First-principles data

[r²SCAN+D4] Sb2Se2Te [R-3m, rhombohedral], Br_{Te} defect, 1 in every 7 substituted: ΔE_sub = -0.5 eV
[PBEsol] NiSe4V2 [C2/m, monoclinic], (010) slab, 8.3-Å-thick slab: N(E) within ~0.2 eV of EF = 0.801 states/eV per atom